{"formula": "Rh3 cluster adsorbed on the clean (001) surface of monoclinic WO3", "case": "lowest-energy flat-lying configuration", "xc": "r²SCAN+rVV10", "remark": "the flat form isn't level", "minimum Rh-Rh interatomic distance in the cluster [Å]": 2.39, "minimum distance to surface O atoms [Å]": 2.01, "net Bader charge of the cluster [e]": 1.26, "net spin magnetisation of the cluster by Hirshfeld partitioning [μ_B]": 2.0, "metal–support adhesion energy of the whole cluster, with the free cluster held in its adsorbed shape (positive if bound) [eV]": 5.23}